Simulation summary

At the r2SCAN+rVV10 level, PtCo$_2$Ti in P4/mmm (remark: doubtful) shows a formation energy of -0.51 eV/atom. According to DFT (r2SCAN), Cu$_2$Ag$_3$ in C2/m has a formation energy of 0.12 eV/atom. At the DFT (PBEsol) level, V$_2$Li$_2$MgBaO$_8$ in P-3 shows a formation energy of -2.67 eV/atom. At the MS-PBEl level, AgCu in Amm2 (remark: doubtful: it includes the strain energy of another functional's geometry) shows a formation energy of 0.37 eV/atom. At the r2SCAN+SOC level, SnCuNa$_2$Cl$_6$ in R3 shows a formation energy of -1.37 eV/atom. At the HSE06+D3(BJ) level, PtSnZrSe$_6$ in Cm shows a formation energy of -0.79 eV/atom. At the PET-OMat-S (machine-learned potential) level, GaPd$_2$Mg in P4/mmm shows a formation energy of -0.70 eV/atom. At the DFT-LDA level, SnPbLa$_2$O$_6$ in R-3 shows a formation energy of -2.67 eV/atom. At the PET-OMat-S (machine-learned potential) level, NiGeSb in R-3m shows a formation energy of -0.14 eV/atom. According to MACE-MPA-0 (machine-learned potential), Ir$_2$Ti$_6$Ta$_3$Hf in R3m has a formation energy of -0.30 eV/atom. According to hybrid DFT (HSE06), YScIrNi in F-43m (remark: doubtful: it includes the strain energy of another functional's geometry) has a formation energy of -0.75 eV/atom. According to hybrid DFT (HSE06), Cu$_2$BeGeTe$_3$Se in P1 has a formation energy of -0.33 eV/atom. According to DFT (r2SCAN), Pb$_3$Ge$_2$Sn in Imm2 has a formation energy of 0.21 eV/atom. At the PET-OMAD-S (machine-learned potential) level, MgZnIn in P-62m shows a formation energy of -0.07 eV/atom. According to r2SCAN+D4, BaSrBiF in P4/nmm has a formation energy of -2.15 eV/atom. At the DFT-LDA level, VW$_4$HfN$_6$ in P3m1 (remark: not the ground state; doubtful: it includes the strain energy of another functional's geometry) shows a formation energy of -0.72 eV/atom. At the RPA@r2SCAN level, SnZrO$_4$ in I4$_1$/a shows a formation energy of -2.74 eV/atom. According to hybrid DFT (HSE06), RbK2NaI4 in P2/m has a formation energy of -1.62 eV/atom. At the PET-OMat-S (machine-learned potential) level, Cu$_2$NiSi in I-4m2 shows a formation energy of -0.19 eV/atom. At the rVV10 level, TlSbS$_3$ in Cmc2$_1$ shows a formation energy of -0.26 eV/atom. At the hybrid DFT (HSE06) level, MnHgBeTe$_3$ in Imm2 (remark: not the ground state) shows a formation energy of -0.44 eV/atom. At the hybrid DFT (HSE06) level, Li$_2$Rb$_2$TeSe in Imma shows a formation energy of -1.24 eV/atom. According to vdW-DF-C09, In2Bi2Te5 in P-3m1 has a formation energy of -0.26 eV/atom. According to DFT (PBEsol), PbB2SeS3 in C2 has a formation energy of -0.43 eV/atom. According to MACE-MPA-0 (machine-learned potential), In$_3$TlBr$_4$ in Cmmm has a formation energy of -0.85 eV/atom. According to hybrid DFT (HSE06), Y3AsTe2 in P-3m1 has a formation energy of -1.67 eV/atom. According to hybrid DFT (HSE06), Ga$_2$Ag$_2$TeSe$_3$ in C2 has a formation energy of -0.53 eV/atom. According to MS-B86bl, LuCsSeTe in R3m has a formation energy of -1.49 eV/atom. At the RPA@r2SCAN level, Al$_3$InP$_4$ in P3m1 shows a formation energy of -0.67 eV/atom. At the PBEsol+D3(BJ) level, Hg$_4$ZnSe$_5$ in I-4m2 (remark: doubtful: it includes the strain energy of another functional's geometry) shows a formation energy of -0.23 eV/atom. According to DFT (r2SCAN), W$_5$Ta$_2$ in R-3m has a formation energy of -0.09 eV/atom. According to hybrid DFT (HSE06), LuLaS$_2$ in R-3m has a formation energy of -2.20 eV/atom.